Ag2S (P212121), (001) surface, 10.6 Å film by r2SCAN+D4 (remark: doubtful: it includes the strain energy of another functional's geometry) => surface energy γ 0.65 J/m2
BaTiV2O8 (#164), (10-10) slab, film thickness 4.8 Å by r2SCAN meta-GGA => surface energy γ 1.86 J/m2
La4PdAg3 (#123), (110) slab, film thickness 13.2 Å by DFT (PBEsol) => surface energy γ 0.84 J/m2
Cs2Pt3Te4 (#69), (110) slab, film thickness 9.0 Å by PET-OMAD-S+D3(BJ) (machine-learned potential) => surface energy γ 0.95 J/m2
CaMg5Cu2 (#71), (010) slab, film thickness 12.3 Å by DFT-LDA => surface energy γ 0.86 J/m2
AcLaS4 (#8), (010) slab, film thickness 7.7 Å by HSE06 hybrid DFT => surface energy γ 0.60 J/m2
Ru2CoNi2Al3 (R3m), (11-20) surface, 4.1 Å film by r2SCAN meta-GGA => surface energy γ 2.18 J/m2
Rb2CdSbH (#11), (010) slab, film thickness 7.1 Å by r2SCAN meta-GGA => surface energy γ 0.31 J/m2
Rb2CdSnCl6 (#148), (10-10) slab, film thickness 6.6 Å by HSE06 hybrid DFT => surface energy γ 0.12 J/m2
Ta5Nb2Co6 (#166), (10-11) slab, film thickness 8.4 Å by HSE06 hybrid DFT (remark: doubtful: it includes the strain energy of another functional's geometry) => surface energy γ 3.17 J/m2
Zr2PdGa (#123), (110) slab, film thickness 8.5 Å by r2SCAN+SOC => surface energy γ 1.60 J/m2
CaO2 (C2/c), (010) surface, 8.9 Å film by r2SCAN meta-GGA => surface energy γ 1.50 J/m2